At the r2SCAN+rVV10 level, Cs₂KZrCl₆ [Fm3̄m, no. 225] shows a heat of formation of -2.27 eV atom⁻¹.

In the lab, BaCeO3 (perovskite, Pnma) shows a formation enthalpy of -1688.6 kJ/mol (powder, 298 K, solution calorimetry). According to DFT (r2SCAN), cubic barium cerium oxide has a heat of formation of -3.38 eV atom⁻¹.

According to r2SCAN+rVV10, Sc2BiTe [R-3m] has a heat of formation of -1.09 eV atom⁻¹.

At the DFT (r2SCAN) level, Y₃ZrS₆ [R3̄, no. 148] shows a heat of formation of -2.18 eV atom⁻¹.